Simulation summary

Compound & Case & Method & Remark & Alloy formation energy referenced to the corresponding MoTe2 and WTe2 sheets [meV per atom] \\
\hline
Mo2WTe6 & two-dimensional (2D) nanosheet & LDA & doubtful: the cell and its end members may not have kept one structure & -0.944 \\